- GeS, sheet, on the lattice of GeSe: HSE06@PBE valence band maximum below the vacuum level 5.42 eV
- PbI2, sheet, +2% biaxial strain in its plane: PBE valence band maximum below the vacuum level 6.54 eV
- SnGeBi4Te8, two-dimensional (2D) nanosheet: LDA (remark: doubtful: the k-points may have missed a band edge, or a crossing of bands) valence band maximum below the vacuum level 5.32 eV
- SnBiInTe4, two-dimensional (2D) nanosheet, biaxial in-plane strain ε = +1.5%: PBE (remark: doubtful) valence band maximum below the vacuum level 4.95 eV
- Pt4S5Te2Se, two-dimensional (2D) nanosheet: r2SCAN (remark: doubtful) valence band maximum below the vacuum level 5.32 eV
- AsSbSeTe2, two-dimensional (2D) nanosheet: r2SCAN valence band maximum below the vacuum level 5.05 eV
- WSSe, two-dimensional (2D) nanosheet, biaxial in-plane strain ε = +1%: SCAN (remark: doubtful) valence band maximum below the vacuum level 5.99 eV
- ordered Zn0.5Cd0.5Cl2, two-dimensional (2D) nanosheet: r2SCAN valence band maximum below the vacuum level 8.17 eV
- ordered WSe1.5Te0.5, two-dimensional (2D) nanosheet: r2SCAN (remark: doubtful) valence band maximum below the vacuum level 4.96 eV
- dibismuth tritelluride, two-dimensional (2D) nanosheet: r2SCAN valence band maximum below the vacuum level 5.65 eV
- bismuth(III) chloride, two-dimensional (2D) nanosheet, uniaxial strain of +1.6% in the sheet plane, transverse to the shortest primitive vector, no Poisson relaxation: LDA valence band maximum below the vacuum level 7.85 eV
- SnPtSe4, sheet: optB88-vdW valence band maximum below the vacuum level 5.69 eV